DFT results

Task: estimate the r2SCAN + Landauer transport result for the asymmetric [111] tilt grain boundary in fcc Rh with misorientation angle 8.9° and boundary planes (0 1 -1)/(1 5 -6) (remark: this method missed its lab check; a lower structure may exist).
Answer: specific resistance 0.173 fΩ m², mean electron reflection probability (incident from the (0 1 -1) grain) 28.2 %, mean electron reflection probability (incident from the (1 5 -6) grain) 29.2 % and Landauer conductance per area 1.655 ×10¹⁵ S/m²

Q: What does PBEsol with spin–orbit coupling + Landauer transport give for the bcc Mo(110) / C11b Re2Al(103) junction (listed from the bottom up, matched at 6:2 surface cells, strained by up to 2.8%, close-packed rows parallel) (remark: the same calculation in r2SCAN missed its lab check on sharp joins of pure metals; an idealized interface)?
A: The specific resistance is 1.71 fΩ m², the mean electron reflection probability (incident from the lower Mo) is 72.4 %, the mean electron reflection probability (incident from the upper Re2Al) is 43.7 % and the Landauer conductance per area is 0.3393 ×10¹⁵ S/m².

Task: estimate the r2SCAN + Landauer transport result for the (21-32) twin boundary in WC-type WC (remark: this method missed its lab check on pure metals' clean boundaries).
Answer: specific resistance 8.32 fΩ m², mean electron reflection probability 69.5 % and Landauer conductance per area 0.08359 ×10¹⁵ S/m²

Task: estimate the r2SCAN + Landauer transport result for the Σ11 (113)[1-10] symmetric tilt grain boundary in bcc W (remark: this method missed its lab check).
Answer: specific resistance 1.34 fΩ m², mean electron reflection probability 53.5 % and Landauer conductance per area 0.3984 ×10¹⁵ S/m²

Task: estimate the LAK + Landauer transport result for Ir substituting for Al at the asymmetric 52.2° grain boundary (3 -4 0)/(2 -11 10) (Σ75) in CsCl-type IrAl (lowest arrangement found, 5.95 antisite atoms per nm²) (remark: the same calculation in r2SCAN missed its lab check on pure metals' clean boundaries; may not be converged).
Answer: specific resistance 11.6 fΩ m², mean electron reflection probability 76.6 % and Landauer conductance per area 0.06582 ×10¹⁵ S/m²

Task: estimate the LAK + Landauer transport result for the ~[0.35 -0.38 0.46] fault (initially a 1/2[1 -1 1](2 3 1) APB) in NiAl (CsCl structure) (remark: the same calculation in r2SCAN missed its lab check on pure metals' clean boundaries; it slid to another displacement vector as it relaxed).
Answer: specific resistance 0.255 fΩ m², mean electron reflection probability 21.0 % and Landauer conductance per area 0.8223 ×10¹⁵ S/m²

Task: estimate the r2SCAN + Landauer transport result for the asymmetric [111] tilt grain boundary in fcc Ir with misorientation angle 8.9° and boundary planes (0 1 -1)/(1 5 -6) (remark: this method missed its lab check).
Answer: specific resistance 0.290 fΩ m², mean electron reflection probability (incident from the (0 1 -1) grain) 36.5 %, mean electron reflection probability (incident from the (1 5 -6) grain) 37.3 % and Landauer conductance per area 1.272 ×10¹⁵ S/m²

Task: estimate the PBEsol + Landauer transport result for the hcp Ru(0001) / D022 Al3Hf(112) junction (listed from the bottom up, matched at 14:3 surface cells, strained by up to 2.9%, each crystal's close-packed rows turned from the last one's by 25°) (remark: the same calculation in r2SCAN missed its lab check on sharp joins of pure metals; an idealized interface).
Answer: specific resistance 2.34 fΩ m², mean electron reflection probability (incident from the lower Ru) 83.9 %, mean electron reflection probability (incident from the upper Al3Hf) 42.6 % and Landauer conductance per area 0.2703 ×10¹⁵ S/m²

Task: estimate the PBEsol + Landauer transport result for the Li-rich antiphase boundary on (1 0 0) with displacement vector 1/2[1 -1 0] in L12 Al3Li (remark: the same calculation in r2SCAN missed its lab check on pure metals' clean boundaries).
Answer: specific resistance 0.430 fΩ m², mean electron reflection probability 28.7 % and Landauer conductance per area 0.6683 ×10¹⁵ S/m²

Task: estimate the PBEsol + Landauer transport result for the asymmetric 72° (13 -9 -4 1)/(-12 5 7 9) grain boundary in hcp Ru (remark: the same calculation in r2SCAN missed its lab check).
Answer: specific resistance 0.783 fΩ m², mean electron reflection probability (incident from the (13 -9 -4 1) grain) 52.1 %, mean electron reflection probability (incident from the (-12 5 7 9) grain) 57.1 % and Landauer conductance per area 0.6973 ×10¹⁵ S/m²

Q: What does PBEsol + Landauer transport give for the extrinsic stacking fault on (1 1 1) with displacement vector 1/6[1 1 -2] on each of two planes in fcc Al (remark: the same calculation in r2SCAN missed its lab check)?
A: The specific resistance is 0.117 fΩ m², the mean electron reflection probability is 14.7 % and the Landauer conductance per area is 1.257 ×10¹⁵ S/m².

Task: estimate the LAK + Landauer transport result for the (32-52) twin-matrix interface in HCP zirconium (remark: the same calculation in r2SCAN missed its lab check; may include another fault beside the boundary; a lower structure may exist; may depend on the cell's size).
Answer: specific resistance 2.34 fΩ m², mean electron reflection probability 52.8 % and Landauer conductance per area 0.2259 ×10¹⁵ S/m²